Computed values

ωB97M-V//r2SCAN+rVV10 gives the reaction O-VO(OiPr)2* + H2O → O-VO(OH)(OiPr)* + iPrOH (co-reactant's ligand exchange; following O-H* + VO(OiPr)3 → O-VO(OiPr)2* + iPrOH; the grafted V is bonded to one O of the surface) on hydroxylated α-cristobalite SiO2(101) with 4.9 single silanols per nm² (1.63 nm² supercell) (remark: r2SCAN+rVV10 missed its lab check on barriers; the reference surface relaxed to a lower form) an activation barrier (from the adsorbed state) of 0.79 eV, a transition-state energy (relative to the separated reactants) of 0.12 eV, a reverse barrier (from the adsorbed products) of 0.62 eV and an overall barrier (largest rise from any state to a later one, desorption included) of 1.00 eV. r2SCAN on HSE06 geometries predicts that a complex of Mg replacing Si and Ti replacing Si in 4H-silicon carbide (4H polytype, charge -1, spin 1/2, on the quasi-cubic site of Si and the quasi-cubic site of Si, about C1 symmetry, nucleus: Ti with 4 C at 1.92 to 2.03 Å, part of the defect, 4.97 Å from the atom with the most spin) has a net spin on the atom (in its Voronoi cell) of 0.038 electrons.